Calculated properties

- Ir2P (Fm-3m): rev-vdW-DF2 minimum Ir-Ir distance 2.787 Å, shortest Ir-P interatomic distance 2.414 Å
- isolated system of one neutral chromium atom and one neutral platinum atom, lowest electronic state found, the interaction energy over the bare nuclei's repulsion: scalar-relativistic r²SCAN (remark: not checked against measurements; lacks spin-orbit coupling, which matters here) screening function of the repulsive pair potential at 1 Å 0.00535, screening function of the repulsive pair potential at 1.1 Å 0.00357, screening function of the repulsive pair potential at 1.2 Å 0.00236, screening function of the repulsive pair potential at 1.3 Å 0.00153, screening function of the repulsive pair potential at 1.4 Å 0.000968, screening function of the repulsive pair potential at 1.5 Å 0.000564
- clean ruthenium (10$\bar{1}$0) surface, reaction H2 → H* + H*, 0.92 nm² cell, gas at 10 Pa: transition-state theory on r²SCAN+rVV10 (remark: this method missed its lab check on barriers; no saddle was found; r2SCAN+rVV10's magnetism here may be an artefact) log10 of the probability of reaction per gas-surface collision at 250 °C 0.0
- isolated system of one neutral arsenic atom and one neutral lutetium atom, lowest electronic state found, spin-unrestricted: scalar-relativistic r²SCAN difference between the numbers of majority- and minority-spin electrons at 1.4 Å 0.00, difference between the numbers of majority- and minority-spin electrons at 1.8 Å 0.00, difference between the numbers of majority- and minority-spin electrons at 2 Å 0.00, difference between the numbers of majority- and minority-spin electrons at 2.2 Å 0.00